Computed values

r2SCAN meta-GGA gives an O atom (bonded to 1 In, 1 Ga and 1 Zn; 2.75 Å from the defect) at interstitial H (charge -1; as H on metal; nearest metals Ga at 1.6 Å, Ga at 2.2 Å, In at 2.2 Å, Ga at 2.8 Å and Zn at 3.0 Å) in InGaZnO4 quenched into the amorphous state at 270 K ps⁻¹ (remark: not checked against measurements; a learned potential made the glass; usually not the lowest form at this charge; without the cell's charged background, about 0.2 eV higher per unit of positive charge; with the core hole its sign may differ) an O 1s BE shift (initial state only) vs. mean O BE of the defect-free film of -0.69 eV and an O 1s binding energy shift in the initial-state approximation, relative to the same atom without the defect of -0.06 eV.